Simulation summary

r2SCAN+rVV10 run on Hf₃TiSe₈ [R3̄m] finished: ΔE_f = -1.46 eV per atom
r2SCAN+rVV10 run on KCr2Te4 [P2/m] finished: ΔE_f = -0.62 eV per atom
r²SCAN run on Hf₄GaC₂P [P6̄m2] finished: ΔE_f = -1.03 eV per atom
r²SCAN run on Li₃Tm₃ZrSe₈ [R3̄m] finished: ΔE_f = -1.88 eV per atom
r²SCAN run on La₁₂Si₅Bi [Immm] finished: ΔE_f = -0.63 eV per atom
r²SCAN run on Sc₂Mg₅Zn [Amm2] finished: ΔE_f = -0.06 eV per atom
r²SCAN run on BaSr₄Ca₁₅ [P4/mmm] finished: ΔE_f = 0.02 eV per atom
r²SCAN run on LaAgIn₂ [Cmcm] finished: ΔE_f = -0.51 eV per atom
r2SCAN+rVV10 run on RuMo2Te4 [P-1] finished: ΔE_f = -0.36 eV per atom
r²SCAN run on LaFeSb₂ [Pmma] finished: ΔE_f = -0.70 eV per atom
r²SCAN run on MgIr₃B₄ [Cmcm] finished: ΔE_f = -0.33 eV per atom
r²SCAN run on Dy₁₁In₆Si₄ [I4/mmm] finished: ΔE_f = -0.74 eV per atom
r²SCAN run on Zr₃Au₂In [P4/mmm] finished: ΔE_f = -0.50 eV per atom
r²SCAN run on Ag₄InSn [F4̄3m] finished: ΔE_f = 0.07 eV per atom
r²SCAN run on SrTaO₃ [Imma] finished: ΔE_f = -3.12 eV per atom
r²SCAN run on Pd3Cu3Ag [P63/m] finished: ΔE_f = -0.04 eV per atom
r²SCAN run on Ca₂LaPt₃ [Cmmm] finished: ΔE_f = -1.04 eV per atom
r2SCAN+rVV10 run on In₂Ta₃Se₆ [P6̄m2] finished: ΔE_f = -0.78 eV per atom
r²SCAN run on LiPbPO4 [Pna21] finished: ΔE_f = -2.27 eV per atom
r²SCAN run on KSb(NO₃)F₃ [Pbca] finished: ΔE_f = -1.71 eV per atom
r²SCAN run on Hf₄CuSi [P4/mcc] finished: ΔE_f = -0.42 eV per atom
r2SCAN+U run on KYCu₂O₄ [P4/mmm] finished: ΔE_f = -1.94 eV per atom
r2SCAN+rVV10 run on Rb3Pb2PaS6 [C2/m] finished: ΔE_f = -1.41 eV per atom
r²SCAN run on Ag2MgSiS4 [I-4] finished: ΔE_f = -0.79 eV per atom